First-principles data

formula; symmetry; system; functional; remark; result; experiment
ilmenite-type LiNbO3; R-3; -; HSE06@PBE; -; theoretical smallest direct gap 5.869 eV; LiNbO3 (R3c): smallest direct gap 3.8 eV (single crystal, optical absorption)
AlScO₃; R32, #155; external pressure of 8 GPa; DFT (PBEsol); -; theoretical band gap 4.42 eV; -
tetragonal LaOF; -; -1.2% strain applied along the [110] axis; DFT (PBEsol); -; static dielectric constant 14.3; -
NbW₂VS₈; P3m1, #156; ε_biax = +2.25% in the (0001) plane, all other strains zero; vdW-DF2; doubtful: the average over energy may be far from the value at the Fermi level itself, and can even change the other way; "density of states within about 0.4 eV of the Fermi level 0.305 states/eV per atom; spin polarisation near the Fermi level -14.42 %"; -